Calculated properties

At the hybrid DFT (HSE06) level, K2HfO3 (Pnma) shows a calculated band gap of 5.2 eV.

At the r2SCAN+rVV10 level, KSnCl3 (Pna21) shows a volume of 31 Å³/atom.